DFT results

crystal  case  method  remark  energy offset of the reversed-polarization state from the starting state, without dopant migration [meV per formula unit]  ferroelectric polarization Ps along c, half of the total reversal 2P_s [μC/cm²]
polar orthorhombic (Pca21) HfO2 with Gd on 6.25% of the cation sites and Nb on 6.25% of the cation sites  stress-free, one quasi-random Hf28Gd2Nb2O64 cell, uniform polarization reversal through the tetragonal structure  PBEsol  not checked against measurements  -3.5  53.9